DFT results

* YbCmV2O8 [I-4m2]: r²SCAN energy above the convex hull 7 meV/atom, atomization energy per atom 6.27 eV per atom, mass per unit volume 6.64 g cm⁻³, M_tot 6 μB per formula unit, formation energy with SOC -3.117 eV per atom
* Sr2Ag4In3Sn [P-4m2, No. 115]: r²SCAN EFG Vzz (Sr) 1.24 ×10²¹ V/m², EFG asymmetry parameter η at the Sr site 0.59, absolute value of eQV_zz/h at the strontium nucleus 9.14 MHz, max. NQR freq. (Sr) 1.48 MHz, EFG Vzz (Sn) -10.8 ×10²¹ V/m², EFG asymmetry parameter η at the Sn site 0.00
* AgNbO(SeO3)2 [Cmcm, No. 63]: r2SCAN+rVV10 shifted to the HSE06 gap refractive index extrapolated to infinite wavelength 2.13, electronic part of the relative permittivity (εel) 4.53, refractive index at 589 nm 2.20, birefringence in the long-wavelength limit 0.228, optical anisotropy Δn (589 nm) 0.257, V-number 19
* BiV3O9 [C2221]: r²SCAN electron effective mass along c 5.6 m_e, electron effective mass me* along the b direction 12 m_e, effective mass of electrons along the crystallographic a axis 18 m_e